First-principles data

Calculations on a (11-20) film of TiS (about 8 Å thick) with DFT (LDA) yield a density of states within about 0.2 eV of the Fermi energy of 0.947 states/eV per atom.

With DFT-PBE, we obtain for the (110) facet of W-Mn-Sn compound WMn2Sn (Fm-3m) (8.6 Å thick layer) (remark: doubtful) a density of states within about 0.2 eV of the Fermi energy of 1.250 states/eV per atom.

With DFT (LDA), we obtain for the Cu-Zn compound CuZn (R-3m) a density of states within about 0.2 eV of the Fermi energy of 0.270 states/eV per atom and a mean carrier speed at the Fermi energy of 11.50 10⁵ m/s.

With WC, we obtain for the (110) surface of B2 NiMn (Pm-3m) (12.2 Å film) a density of states within about 0.2 eV of the Fermi energy of 0.607 states/eV per atom, an electron spin polarization in an energy window around EF of -33.36 % and a largest on-site spin moment of 3.761 Bohr magnetons.

With DFT-PBE, we obtain for the (0001) facet of Cu-Sn compound Cu3Sn (P63/mmc) (4.3 Å thick layer) a density of states within about 0.2 eV of the Fermi energy of 0.498 states/eV per atom.

With r2SCAN+SOC, we obtain for a thin (010)-oriented layer of WRuO4 (tungsten ruthenium oxide) (~14 Å slab cut parallel to {110} of the tetragonal parent structure, with Se occupying the outermost O sites) a density of states within about 0.2 eV of the Fermi energy of 0.400 states/eV per atom.

With DFT-PBEsol, we obtain for a thin (11-20)-oriented layer of Lu-La compound LuLa (~11 Å thick, outermost La replaced by Sc) a density of states within about 0.2 eV of the Fermi energy of 1.870 states/eV per atom.

With vdW-DF-cx, we obtain for epsilon-Au3In a density of states within about 0.2 eV of the Fermi energy of 0.312 states/eV per atom.

Calculations on an isolated sheet of ordered Hf0.5Zr0.5SeTe (C2/m) (number of layers: 2) with r2SCAN+rVV10 yield a density of states within about 0.2 eV of the Fermi energy of 0.131 states/eV per atom.

Calculations on Si2CGe (100) (P-4m2) (8.7 Å thick layer) with DFT-r2SCAN yield a density of states within about 0.2 eV of the Fermi energy of 0.184 states/eV per atom.

Calculations on the (110) surface of Au (Fm-3m) (4.3 Å film) with DFT-PBEsol yield a density of states within about 0.2 eV of the Fermi energy of 0.334 states/eV per atom.

With DFT-PBE, we obtain for ordered Hf0.5Zr0.5C (110) (P4/mmm) (9.3 Å thick layer) a density of states within about 0.2 eV of the Fermi energy of 0.173 states/eV per atom.

Calculations on the (001) surface of WGeSi (Cmcm) (6.9 Å film) with DFT-PBE yield a density of states within about 0.2 eV of the Fermi energy of 0.607 states/eV per atom.

With DFT-PBEsol, we obtain for a (001) film of CuAuSn (about 13 Å thick ({001} on the underlying tetragonal axes), with Pb for the outermost Sn) (remark: doubtful) a density of states within about 0.2 eV of the Fermi energy of 0.420 states/eV per atom.

Calculations on rutile VO2 (100) (4.6 Å thick layer) with DFT (LDA) yield a density of states within about 0.2 eV of the Fermi energy of 0.437 states/eV per atom, an electron spin polarization in an energy window around EF of 94.64 % and a largest on-site spin moment of 1.007 Bohr magnetons.

Calculations on the (11-20) facet of Pd-Au-Al compound PdAuAl4 (R-3m) (4.2 Å thick layer) with PW91 yield a density of states within about 0.2 eV of the Fermi energy of 0.628 states/eV per atom.

Calculations on the (10-11) facet of La-Cu compound LaCu2 (P6/mmm) (10.5 Å thick layer) with DFT-PBEsol yield a density of states within about 0.2 eV of the Fermi energy of 0.796 states/eV per atom.

With DFT-PBEsol, we obtain for a thin (0001)-oriented layer of WSi2 (tungsten silicide) (~9 Å thick, outermost W replaced by V) a density of states within about 0.2 eV of the Fermi energy of 0.610 states/eV per atom, an electron spin polarization in an energy window around EF of -19.62 % and a largest on-site spin moment of 0.698 Bohr magnetons.

Calculations on a thin (100)-oriented layer of WP (tungsten phosphide) (~11 Å thick, outermost P replaced by N) with revPBE yield a density of states within about 0.2 eV of the Fermi energy of 0.602 states/eV per atom.

Calculations on a thin (110)-oriented layer of InTe (indium telluride) (thickness: approx. 11 Å) with WC (remark: doubtful) yield a density of states within about 0.2 eV of the Fermi energy of 0.503 states/eV per atom.

With DFT-PBEsol, we obtain for the (110) facet of Ni-Mg compound NiMg (Pm-3m) (8.5 Å thick layer) a density of states within about 0.2 eV of the Fermi energy of 0.498 states/eV per atom.

Calculations on Ge3C (11-20) (P3m1) (5.5 Å thick layer) with DFT-PBE (remark: doubtful) yield a density of states within about 0.2 eV of the Fermi energy of 0.129 states/eV per atom.

With PBEsol+U, we obtain for the (001) facet of Ba2CuO3 (barium copper oxide) (Immm) (6.5 Å thick layer) (remark: doubtful) a density of states within about 0.2 eV of the Fermi energy of 0.117 states/eV per atom.

Calculations on the (10-11) facet of PdCo2Si6 (palladium cobalt silicide) (P-3m1) (6.2 Å thick layer) with DFT-PBE yield a density of states within about 0.2 eV of the Fermi energy of 0.346 states/eV per atom.